First-principles data

Calculations on a free-standing (010) film of 6 cation layers cut from polar orthorhombic (Pca21) Hf0.5Zr0.5O2 (polar axis c, Hf and Zr in alternate planes, with 3 H2O taken up on each face per 27 Å² cell) with PBEsol on r2SCAN+rVV10 geometries (remark: not checked against measurements) yield a relative energy ΔE taking the bulk m-phase (P21/c) and isolated H₂O at 0 K as zero of -104.3 meV per cation.